First-principles data

interstitial H near the interface of pseudomorphic In0.5Ga0.5As on InP(001), 3.1 Å into the In0.5Ga0.5As from interface 1, bonded to 1 As at charge +1, bonded to 1 Ga at charge -1 by DFT-HSE06 (remark: one site in one model; one charge is only metastable; its depth differs with its charge; this method missed its lab check) → thermodynamic charge transition level ε(+1/-1) referenced to the In0.5Ga0.5As valence band maximum 0.79 eV, depth of the (+1/-1) level below the In0.5Ga0.5As conduction band minimum -0.27 eV, thermodynamic charge transition level ε(+1/-1) referenced to the InP valence band maximum 1.25 eV, depth of the (+1/-1) level below the InP conduction band minimum 0.07 eV
As dangling bond (backed by one As, one Ga and one In) with added SH near the interface of Al2O3 on As-terminated In0.5Ga0.5As(001), depth 1.3 Å in In0.5Ga0.5As from interface 2, between its lower As-terminated (001) face and Al2O3 by DFT-HSE06 (remark: one site in one model; a metastable level; a lower structure may be missing; the passivant doesn't stay bonded at the defect; the defect moves or rebonds away from this site; its depth differs with its charge; this method missed its lab check) → thermodynamic charge transition level ε(-1/-2) referenced to the In0.5Ga0.5As valence band maximum 0.49 eV